Computed values

1. BaCaTi2O6 [Cmcm]: rigid-ion Morse (force field) (remark: doubtful) bulk modulus 169 GPa
2. In2 N1 P1 [R3m], -1% biaxial strain in the (0001) plane: PET-OMAD-S (machine-learned potential) energy relative to the unstrained cell 1.880 meV/atom, mean in-plane stress, positive in tension -1.531 GPa
3. Bi2 Cu1 La1 Se5 [P3m1]: PBE+D3(BJ) density 6.974 g/cm³, mean distance to the nearest neighbour 2.794 Å, lattice constant a 4.197 Å, lattice constant c 15.85 Å, mean distance from the La site to its 6 nearest neighbours 2.980 Å
4. Pb2TiSnO6 [Pmm2], on the lattice of Pb2ZrSnO6: GGA-PBEsol calculated smallest direct gap 1.983 eV
5. Au1 In1 Te2 [P3m1]: GGA-PBEsol density of states within about 0.2 eV of the Fermi level 0.232 states/eV per atom
6. Hf1 O6 Pb2 Zr1 [I4/m]: SevenNet-0 (machine-learned potential) formation energy -2.53 eV per atom
7. HfS2, sheet: GGA-PBEsol hole mass (harmonic mean over directions) 0.239 m_e
8. Ge2 Se3 Sn1 [Cm], +1.6% biaxial strain in the (001) plane, other dimensions held: GGA-PBE energy relative to the unstrained cell 3.236 meV/atom, mean in-plane stress, positive in tension 1.307 GPa
9. Rh3 Si2 [P$\bar{3}$m1], -3% biaxial strain in the (10-10) plane: GGA-PBEsol volume 13.4 Å³ per atom
10. H4 Pb1 Zn1 [P4/mmm]: GGA-PBE density of states within about 0.2 eV of the Fermi level 0.156 states/eV per atom
11. S1 Se1 Sn2 [Amm2], -1.5% biaxial strain in the (001) plane, other dimensions held: rev-vdW-DF2 energy relative to the unstrained cell 4.984 meV/atom, mean in-plane stress, positive in tension -2.094 GPa
12. Mo1 Se1 Te1 [P$\bar{6}$m2], +2.4% biaxial strain in the (0001) plane: GLLB-SC calculated band gap 0.42 eV